We ran r²SCAN+rVV10 on the ligand transfer F* + Sn(CH3)4 → CH3* + SnF(CH3)3, which hands CH3 to a top Li atom (originally bonded to 5 F) on LiF(100) (1.18 nm² cell) and found that its length of the newly formed C-Li bond in the product is 2.35 Å.